Relaxed structures from a DFT study of a free-standing (111) film of 6 cation layers cut from polar orthorhombic (Pca21) ZrO2; polar axis c, with 1 × (OH⁻ added on the positive face and H⁺ added on the negative face), doped with 2 Y for Zr and 1 O vacancy per 46 Å² cell

They can include metastable forms, forms that only their symmetry keeps from distorting, and reference structures, such as a clean host or a free molecule. Many lattices were held, and may come from another functional. Learned potentials proposed many of the starting structures, and made any amorphous part.

A film (2 H, 48 O, 2 Y and 22 Zr atoms), relaxed in r2SCAN+rVV10:
74
Lattice="7.1749 0 0 3.5716 6.3778 0 0 0 32.8" pbc="T T F"
H 5.662 5.311 6.98
O 5.658 4.558 7.582
O 0.699 0.311 8.062
O 8.715 5.699 8.07
O 3.626 2.497 8.239
Zr 3.592 4.87 8.727
Zr 5.229 1.258 8.982
Zr 1.804 1.695 9.003
O 6.874 2.567 9.001
Zr 7.179 4.626 9.102
O 3.329 0.267 9.64
O 9.095 3.719 9.764
O 5.004 4.656 10.099
O 9.906 6.357 10.254
O 4.618 2.024 10.924
O 1.555 1.401 11.021
O 7.225 4.597 11.3
Zr 3.453 0.415 11.791
Zr 5.334 3.668 11.899
Zr 8.822 3.35 11.957
Zr 7.153 0.189 12.073
O 3.316 4.459 12.22
O 6.947 2.259 12.598
O 5.449 5.755 12.766
O 5.126 0.14 12.892
O 2.833 1.975 13.14
O 8.178 4.035 13.92
O 5.144 3.412 14.001
O 7.218 0.239 14.331
Zr 7.013 2.425 14.735
Zr 5.213 5.349 14.934
Zr 8.923 5.685 14.855
Zr 3.552 2.226 15.034
O 3.336 0.094 15.084
O 3.338 4.274 15.583
O 5.417 1.398 15.704
O 1.541 2.134 15.83
O 6.411 4 16.11
O 4.592 6.037 16.906
O 8.724 5.443 16.962
O 3.618 2.259 17.301
Zr 3.409 4.452 17.725
Zr 1.745 1.334 17.805
Zr 5.218 0.99 17.898
O 6.916 2.101 18.004
Zr 7.122 4.236 17.984
O 6.895 6.291 18.512
O 8.979 3.42 18.656
O 5.124 4.122 18.796
O 9.965 6.024 19.108
O 1.537 1.104 19.929
O 4.633 1.641 19.89
O 7.186 4.268 20.265
Zr 3.404 0.056 20.629
Zr 5.297 3.381 20.779
Zr 8.78 2.988 20.856
O 3.318 4.107 20.942
Zr 10.627 6.31 21.02
O 6.866 2.032 21.483
O 5.336 5.503 21.602
O 8.586 5.932 21.816
O 2.922 1.528 22.052
O 8.692 3.395 22.947
O 5.065 3.28 22.975
O 7.034 0.109 23.21
Y 6.883 2.26 23.722
Zr 3.372 2.387 23.783
Zr 8.809 5.383 23.815
Y 5.105 5.328 23.902
O 4.759 1.024 24.454
O 7.064 4.634 24.564
O 3.238 4.29 24.709
O 1.739 1.265 24.878
H 1.939 1.244 25.82

A film (2 H, 48 O, 2 Y and 22 Zr atoms), relaxed in r2SCAN+rVV10:
74
Lattice="7.1749 0 0 3.5716 6.3778 0 0 0 32.6" pbc="T T F"
H 5.71 5.29 6.987
O 5.708 4.536 7.588
O 0.75 0.288 8.07
O 8.765 5.676 8.076
O 3.677 2.476 8.247
Zr 3.643 4.846 8.734
Zr 5.281 1.234 8.988
Zr 1.856 1.672 9.008
O 6.925 2.545 9.003
Zr 7.229 4.603 9.107
O 3.38 0.244 9.645
O 9.146 3.696 9.77
O 5.055 4.633 10.105
O 9.957 6.334 10.26
O 4.668 2.001 10.93
O 1.606 1.378 11.026
O 7.276 4.575 11.305
Zr 3.504 0.392 11.795
Zr 5.386 3.645 11.906
Zr 8.874 3.328 11.96
Zr 7.207 0.166 12.078
O 3.367 4.437 12.227
O 6.998 2.238 12.602
O 5.501 5.732 12.771
O 5.178 0.117 12.895
O 2.881 1.952 13.144
O 8.228 4.012 13.924
O 5.196 3.39 14.007
O 7.271 0.22 14.334
Zr 7.065 2.405 14.741
Zr 5.266 5.329 14.942
Zr 8.975 5.662 14.852
Zr 3.599 2.205 15.038
O 3.39 0.073 15.086
O 3.388 4.255 15.583
O 5.468 1.375 15.706
O 1.59 2.116 15.841
O 6.461 3.979 16.119
O 4.64 6.023 16.907
O 8.77 5.412 16.961
O 3.666 2.239 17.301
Zr 3.454 4.43 17.722
Zr 1.791 1.317 17.822
Zr 5.27 0.964 17.882
O 6.964 2.086 18.01
Zr 7.177 4.215 17.995
O 6.946 6.271 18.517
O 9.031 3.401 18.679
O 5.168 4.12 18.8
O 10.033 6.01 19.091
O 4.695 1.622 19.849
O 1.584 1.088 19.956
O 7.223 4.242 20.288
Zr 3.469 0.044 20.633
Zr 5.334 3.336 20.749
Zr 8.826 2.962 20.916
O 3.357 4.107 20.958
Zr 10.646 6.293 21.014
O 6.891 2.006 21.501
O 5.399 5.494 21.681
O 8.67 5.969 21.761
O 3.05 1.562 22.005
O 5.076 3.265 22.904
O 8.709 3.285 23.058
O 7.155 0.084 23.247
Y 6.845 2.229 23.75
Zr 3.404 2.328 23.807
Zr 5.062 5.182 23.782
Y 8.813 5.398 23.916
O 4.882 1.178 24.567
O 6.805 4.598 24.563
O 3.495 4.225 24.722
O 1.968 0.915 24.792
H 2.417 0.675 25.613

A film (2 H, 48 O, 2 Y and 22 Zr atoms), relaxed in r2SCAN+rVV10:
74
Lattice="7.1749 0 0 3.5716 6.3778 0 0 0 32.8" pbc="T T F"
H 5.702 5.283 6.979
O 5.699 4.529 7.579
O 0.74 0.281 8.062
O 8.755 5.669 8.069
O 3.666 2.468 8.238
Zr 3.632 4.84 8.726
Zr 5.269 1.227 8.981
Zr 1.845 1.665 9.002
O 6.914 2.537 8.999
Zr 7.218 4.595 9.101
O 3.369 0.237 9.639
O 9.135 3.689 9.763
O 5.045 4.624 10.096
O 9.947 6.327 10.253
O 4.659 1.993 10.923
O 1.596 1.372 11.02
O 7.265 4.567 11.299
Zr 3.494 0.385 11.79
Zr 5.375 3.638 11.897
Zr 8.862 3.321 11.955
Zr 7.193 0.16 12.073
O 3.357 4.429 12.218
O 6.988 2.231 12.598
O 5.49 5.726 12.764
O 5.168 0.11 12.891
O 2.875 1.946 13.137
O 8.217 4.007 13.921
O 5.188 3.383 13.999
O 7.261 0.212 14.333
Zr 7.053 2.398 14.736
Zr 5.257 5.32 14.933
Zr 8.965 5.654 14.859
Zr 3.594 2.199 15.028
O 3.379 0.066 15.082
O 3.383 4.246 15.578
O 5.457 1.37 15.702
O 1.585 2.109 15.826
O 6.444 3.97 16.12
O 4.643 6.008 16.905
O 8.761 5.41 16.961
O 3.658 2.233 17.298
Zr 3.46 4.418 17.722
Zr 1.785 1.311 17.794
Zr 5.261 0.964 17.889
O 6.964 2.073 17.992
Zr 7.142 4.207 18.004
O 6.946 6.271 18.518
O 9.021 3.401 18.676
O 5.151 4.109 18.829
O 10.021 5.992 19.082
O 1.579 1.079 19.92
O 4.715 1.624 19.873
O 7.199 4.226 20.286
Zr 3.445 0.062 20.62
Zr 8.82 2.981 20.855
Zr 5.335 3.33 20.864
O 3.364 4.113 20.982
Zr 3.527 6.278 20.961
O 6.933 1.949 21.499
O 5.413 5.516 21.652
O 8.623 5.927 21.772
O 3.026 1.629 21.98
O 8.58 3.446 22.946
O 5.195 3.245 23.042
O 10.61 6.345 23.169
Y 6.966 2.077 23.746
Zr 8.925 5.349 23.733
Zr 3.316 2.253 23.858
Y 5.126 5.305 23.923
O 4.802 0.886 24.43
O 1.809 1.152 24.603
O 3.26 4.227 24.694
O 7.13 4.533 24.907
H 7.2 4.83 25.821

A film (2 H, 48 O, 2 Y and 22 Zr atoms), relaxed in r2SCAN+rVV10:
74
Lattice="7.1749 0 0 3.5716 6.3778 0 0 0 33" pbc="T T F"
H 5.661 5.176 6.992
O 5.669 4.403 7.569
O 0.715 0.143 8.06
O 8.733 5.532 8.066
O 3.636 2.362 8.232
Zr 3.61 4.702 8.729
Zr 5.262 1.099 8.949
O 6.909 2.409 8.925
Zr 1.812 1.549 8.981
Zr 7.18 4.459 9.094
O 3.331 0.116 9.595
O 9.102 3.57 9.768
O 5.042 4.476 10.092
O 9.931 6.206 10.242
O 4.711 1.839 10.879
O 1.555 1.271 11.014
O 7.207 4.427 11.316
Zr 3.46 0.256 11.723
Zr 8.831 3.193 11.941
Zr 5.292 3.519 11.925
Zr 7.101 0.084 12.084
O 3.347 4.343 12.149
O 6.904 2.162 12.571
O 5.446 5.761 12.825
O 8.595 6.154 12.909
O 3.116 1.867 12.994
O 8.661 3.595 14.044
O 5.136 3.513 14.12
O 7.033 0.118 14.318
Y 6.933 2.333 14.835
Zr 3.35 2.447 14.908
Zr 8.847 5.506 14.912
Zr 5.041 5.45 14.999
O 1.838 1.246 15.523
O 4.852 1.168 15.492
O 3.295 4.371 15.709
O 6.975 4.757 15.678
O 6.776 2.364 17.15
O 4.974 5.595 17.053
O 8.911 5.666 17.105
O 3.557 2.468 17.377
Zr 5.154 1.221 17.829
Y 1.584 1.336 17.843
Zr 6.988 4.532 17.784
Zr 3.392 4.505 17.978
O 3.421 0.046 18.645
O 8.686 3.605 18.623
O 5.294 3.972 18.814
O 6.873 0.151 18.904
O 4.876 1.68 19.913
O 1.695 1.39 20.104
O 3.349 4.345 20.486
O 7.153 4.511 20.474
Zr 3.462 0.291 20.734
Zr 5.344 3.49 20.834
Zr 7.163 0.208 20.915
Zr 8.785 3.305 20.905
O 6.951 2.164 21.604
O 5.289 5.684 21.632
O 8.831 6.19 21.739
O 3.159 2.039 22.031
O 8.368 3.851 22.927
O 5.248 3.479 22.965
O 7.239 0.224 23.287
Zr 8.948 5.695 23.724
Zr 7.069 2.33 23.791
Zr 5.178 5.302 23.783
O 6.935 6.305 23.856
Zr 3.464 2.269 23.981
O 5.296 1.365 24.529
O 3.334 4.381 24.542
O 1.619 1.888 24.735
O 6.413 3.948 25.134
H 6.773 4.109 26.008

A film (2 H, 48 O, 2 Y and 22 Zr atoms), relaxed in r2SCAN+rVV10:
74
Lattice="7.1749 0 0 3.5716 6.3778 0 0 0 32.9" pbc="T T F"
H 5.646 5.219 6.999
O 5.656 4.446 7.576
O 0.694 0.183 8.068
O 8.721 5.562 8.072
O 3.624 2.405 8.244
Zr 3.597 4.738 8.737
O 6.897 2.45 8.929
Zr 5.257 1.132 8.954
Zr 1.798 1.587 8.987
Zr 7.166 4.499 9.1
O 3.323 0.158 9.597
O 9.089 3.606 9.785
O 5.029 4.523 10.101
O 9.913 6.241 10.25
O 4.716 1.871 10.888
O 1.54 1.305 11.014
O 7.19 4.467 11.323
Zr 3.446 0.296 11.725
Zr 8.821 3.233 11.945
Zr 5.286 3.553 11.93
Zr 7.08 0.124 12.098
O 3.335 4.386 12.16
O 6.923 2.206 12.584
O 5.43 5.816 12.848
O 8.563 6.188 12.922
O 3.098 1.918 12.978
O 5.156 3.544 14.085
O 8.665 3.646 14.096
O 7.002 0.156 14.32
Y 6.94 2.371 14.849
Zr 3.392 2.492 14.888
Zr 8.85 5.54 14.94
Zr 5.067 5.525 14.998
O 1.896 1.236 15.477
O 4.9 1.231 15.487
O 3.394 4.417 15.688
O 6.863 4.77 15.77
O 8.849 5.53 17.066
O 4.715 5.925 17.097
O 7.093 2.347 17.183
O 3.334 2.476 17.244
Zr 1.695 1.395 17.778
Y 5.166 1.302 17.863
Zr 7.135 4.471 17.909
Zr 3.368 4.556 17.885
O 3.307 0.061 18.564
O 5.248 3.848 18.616
O 8.806 3.555 18.739
O 10.182 6.327 19.068
O 1.559 1.304 19.946
O 4.607 1.774 20.031
O 7.109 4.479 20.275
Zr 3.378 0.269 20.682
Zr 5.307 3.499 20.805
O 3.324 4.277 20.761
Zr 8.729 3.222 20.915
Zr 7.1 0.116 20.975
O 6.884 2.117 21.544
O 5.307 5.625 21.644
O 8.696 6.196 21.757
O 2.795 1.86 22.104
O 5.083 3.338 22.901
O 8.116 3.867 22.885
O 7.165 0.149 23.275
Zr 8.823 5.636 23.719
Zr 6.95 2.257 23.765
Zr 5.068 5.169 23.763
Zr 3.323 2.154 23.997
O 6.789 6.221 24.034
O 5.194 1.275 24.499
O 3.195 4.296 24.482
O 1.469 1.93 24.77
O 6.183 3.808 25.125
H 6.67 4.091 25.901

A film (2 H, 48 O, 2 Y and 22 Zr atoms), relaxed in r2SCAN+rVV10:
74
Lattice="7.1749 0 0 3.5716 6.3778 0 0 0 32.9" pbc="T T F"
H 5.657 5.206 6.986
O 5.667 4.434 7.563
O 0.708 0.172 8.056
O 8.73 5.56 8.061
O 3.634 2.393 8.231
Zr 3.606 4.73 8.727
Zr 5.262 1.126 8.946
O 6.905 2.439 8.92
Zr 1.808 1.579 8.975
Zr 7.177 4.489 9.087
O 3.329 0.147 9.588
O 9.098 3.598 9.765
O 5.044 4.511 10.086
O 9.925 6.236 10.239
O 4.712 1.867 10.881
O 1.548 1.298 11.007
O 7.206 4.457 11.313
Zr 3.453 0.281 11.712
Zr 8.831 3.22 11.938
Zr 5.295 3.552 11.919
Zr 7.095 0.116 12.086
O 3.345 4.371 12.137
O 6.915 2.202 12.582
O 5.437 5.795 12.827
O 8.589 6.184 12.898
O 3.099 1.878 12.989
O 5.125 3.54 14.093
O 8.697 3.617 14.056
O 7.03 0.159 14.305
Y 6.936 2.367 14.844
Zr 3.393 2.49 14.881
Zr 8.834 5.531 14.897
Zr 5.057 5.513 15.001
O 4.901 1.219 15.483
O 1.849 1.319 15.559
O 6.919 4.8 15.58
O 3.349 4.407 15.704
O 8.865 5.653 17.038
O 4.833 5.853 17.091
O 6.916 2.178 17.252
O 3.517 2.42 17.264
Zr 5.161 1.16 17.845
Zr 1.755 1.407 17.78
Zr 3.348 4.544 17.885
Y 6.99 4.473 17.878
O 3.349 0.176 18.565
O 8.87 3.453 18.668
O 5.058 4.02 18.838
O 10.088 6.301 19.055
O 1.521 1.245 19.943
O 4.733 1.733 19.907
O 7.135 4.461 20.303
Zr 3.4 0.26 20.682
Zr 5.303 3.479 20.828
Zr 8.72 3.194 20.894
O 3.273 4.29 20.891
Zr 7.103 0.089 20.983
O 6.892 2.1 21.567
O 5.327 5.618 21.653
O 8.682 6.241 21.774
O 2.874 1.846 22.051
O 5.098 3.334 22.932
O 8.147 3.847 22.883
O 7.168 0.13 23.264
Zr 8.834 5.615 23.719
Zr 6.961 2.248 23.77
Zr 5.081 5.17 23.774
Zr 3.355 2.146 23.977
O 6.809 6.214 24.029
O 5.211 1.266 24.509
O 3.212 4.284 24.498
O 1.498 1.895 24.736
O 6.223 3.807 25.131
H 6.702 4.085 25.914

A film (2 H, 48 O, 2 Y and 22 Zr atoms), relaxed in r2SCAN+rVV10:
74
Lattice="7.1749 0 0 3.5716 6.3778 0 0 0 33.2" pbc="T T F"
H 4.542 6.072 6.989
O 4.688 5.995 7.936
O 3.565 2.659 8.433
O 8.838 5.454 8.367
O 7.052 2.643 8.753
Zr 3.463 4.595 9.13
Y 5.267 1.333 9.207
Y 1.746 1.497 9.25
Zr 7.36 4.519 9.524
O 3.454 0.165 9.986
O 5.255 4.352 10.148
O 9.121 3.655 10.242
O 6.845 0.06 10.358
O 4.753 1.966 11.319
O 1.693 1.396 11.452
O 7.302 4.548 11.677
Zr 3.543 0.4 12.104
Zr 5.423 3.649 12.213
Zr 7.266 0.204 12.358
Zr 8.933 3.294 12.365
O 3.451 4.455 12.391
O 7.033 2.246 12.963
O 5.522 5.74 13.072
O 5.261 0.046 13.165
O 2.986 1.986 13.509
O 5.247 3.418 14.337
O 8.314 4.003 14.295
O 0.15 0.232 14.668
Zr 7.114 2.418 15.092
Zr 9.035 5.689 15.181
Zr 5.32 5.346 15.266
O 3.455 0.078 15.384
Zr 3.66 2.227 15.394
O 3.445 4.274 15.925
O 5.52 1.388 16.05
O 1.645 2.118 16.186
O 6.503 3.99 16.462
O 4.718 6.032 17.246
O 8.818 5.436 17.299
O 3.72 2.245 17.648
Zr 3.517 4.441 18.059
Zr 5.319 0.978 18.235
Zr 1.845 1.33 18.163
Zr 7.221 4.239 18.34
O 7.016 2.098 18.366
O 7.012 6.288 18.891
O 9.085 3.422 19.017
O 5.213 4.13 19.151
O 10.105 6.019 19.414
O 4.732 1.644 20.214
O 1.665 1.099 20.292
O 7.28 4.268 20.606
Zr 3.512 0.085 21.008
Zr 5.422 3.324 21.131
Zr 1.697 3.03 21.253
O 3.417 4.117 21.333
Zr 3.632 6.283 21.291
O 7 1.92 21.866
O 5.478 5.444 21.969
O 8.802 6.086 22.083
O 2.973 1.655 22.409
O 5.237 3.153 23.234
O 8.249 3.681 23.197
O 3.699 6.332 23.566
Zr 8.965 5.445 24.028
Zr 7.079 2.065 24.074
Zr 5.211 4.983 24.085
Zr 3.475 1.963 24.314
O 6.937 6.026 24.372
O 5.342 1.08 24.823
O 3.336 4.109 24.802
O 1.615 1.73 25.059
O 6.326 3.615 25.446
H 6.825 3.909 26.211

A film (2 H, 48 O, 2 Y and 22 Zr atoms), relaxed in r2SCAN+rVV10:
74
Lattice="7.1749 0 0 3.5716 6.3778 0 0 0 33.1" pbc="T T F"
H 5.281 5.984 6.975
O 5.1 5.921 7.917
O 8.587 5.808 8.312
O 3.553 2.473 8.413
O 6.718 2.644 8.695
Y 3.367 4.699 8.98
Zr 5.066 1.365 9.194
Y 1.562 1.538 9.21
Zr 7.112 4.644 9.409
O 3.354 0.269 10.026
O 8.849 3.692 10.029
O 6.765 0.283 10.211
O 5.179 4.477 10.182
O 4.711 2.022 11.179
O 1.599 1.493 11.4
O 7.202 4.658 11.623
Zr 3.431 0.488 12.087
Zr 5.32 3.742 12.122
Zr 7.154 0.307 12.247
Zr 8.806 3.408 12.223
O 3.317 4.56 12.194
O 6.923 2.349 12.874
O 5.387 5.83 12.992
O 5.183 0.155 13.079
O 2.929 2.131 13.4
O 8.233 4.105 14.193
O 5.144 3.537 14.264
O 7.223 0.34 14.579
Zr 7.019 2.53 14.996
Zr 8.938 5.793 15.094
Zr 5.217 5.458 15.184
O 3.36 0.19 15.255
Zr 3.564 2.344 15.302
O 3.345 4.387 15.846
O 5.42 1.502 15.961
O 1.551 2.219 16.09
O 6.424 4.108 16.37
O 8.719 5.554 17.212
O 4.626 6.143 17.162
O 3.62 2.357 17.562
Zr 3.419 4.556 17.977
Zr 5.221 1.094 18.146
Zr 1.747 1.446 18.076
O 6.92 2.213 18.275
Zr 7.125 4.354 18.252
O 3.343 0.025 18.805
O 8.986 3.537 18.929
O 5.117 4.241 19.062
O 10.008 6.135 19.327
O 4.636 1.759 20.127
O 1.567 1.215 20.205
O 7.183 4.382 20.52
Zr 3.415 0.201 20.921
Zr 5.326 3.438 21.045
Zr 7.139 0.02 21.204
Zr 8.774 3.145 21.167
O 3.32 4.232 21.242
O 6.902 2.034 21.78
O 5.381 5.559 21.882
O 8.705 6.201 21.996
O 2.877 1.771 22.322
O 5.14 3.269 23.147
O 8.153 3.795 23.11
O 7.204 0.069 23.479
Zr 8.867 5.559 23.941
Zr 6.981 2.179 23.986
Zr 5.114 5.099 23.999
Zr 3.377 2.079 24.227
O 6.839 6.141 24.285
O 5.244 1.195 24.736
O 3.239 4.224 24.717
O 1.517 1.844 24.971
O 6.229 3.73 25.358
H 6.728 4.021 26.125

A film (2 H, 48 O, 2 Y and 22 Zr atoms), relaxed in r2SCAN+rVV10:
74
Lattice="7.1749 0 0 3.5716 6.3778 0 0 0 33.1" pbc="T T F"
H 4.955 5.893 6.984
O 5.066 5.803 7.936
O 8.989 5.781 8.218
O 3.743 2.613 8.426
O 6.906 2.413 8.633
Zr 3.43 4.654 9.087
Zr 5.28 1.289 9.172
Y 1.771 1.534 9.169
Y 7.137 4.595 9.225
O 3.505 0.283 9.919
O 9.075 3.675 10.022
O 5.1 4.485 10.201
O 6.787 0.101 10.271
O 4.891 1.961 11.156
O 1.672 1.433 11.341
O 7.261 4.577 11.591
Zr 3.539 0.422 12.013
Zr 5.412 3.685 12.132
Zr 8.883 3.359 12.214
Zr 7.256 0.241 12.285
O 3.402 4.496 12.308
O 7.038 2.276 12.889
O 5.503 5.793 12.988
O 5.248 0.093 13.073
O 3.027 2.04 13.357
O 5.244 3.472 14.248
O 8.321 4.035 14.19
O 7.306 0.264 14.575
Zr 7.109 2.461 15.002
Zr 9.021 5.72 15.085
Zr 5.31 5.393 15.177
O 3.446 0.123 15.275
Zr 3.648 2.27 15.27
O 3.438 4.312 15.832
O 5.505 1.436 15.945
O 1.647 2.146 16.073
O 6.511 4.04 16.363
O 8.812 5.483 17.201
O 4.714 6.073 17.152
O 3.711 2.287 17.548
Zr 3.51 4.481 17.961
Zr 5.311 1.025 18.132
Zr 1.843 1.374 18.064
Zr 7.216 4.284 18.245
O 7.013 2.141 18.255
O 7.006 6.333 18.794
O 9.077 3.465 18.917
O 5.209 4.17 19.051
O 10.098 6.064 19.316
O 4.727 1.689 20.116
O 1.658 1.144 20.192
O 7.274 4.312 20.509
Zr 3.506 0.13 20.911
Zr 5.416 3.368 21.034
Zr 8.865 3.074 21.155
O 3.411 4.161 21.232
Zr 3.625 6.327 21.191
O 6.994 1.964 21.768
O 5.471 5.489 21.871
O 8.795 6.131 21.985
O 2.967 1.7 22.311
O 5.23 3.198 23.136
O 8.243 3.725 23.098
O 3.691 6.376 23.468
Zr 8.958 5.489 23.93
Zr 7.072 2.109 23.975
Zr 5.204 5.029 23.987
Zr 3.468 2.008 24.217
O 6.93 6.071 24.274
O 5.335 1.125 24.724
O 3.329 4.153 24.706
O 1.608 1.774 24.961
O 6.319 3.659 25.346
H 6.815 3.949 26.116
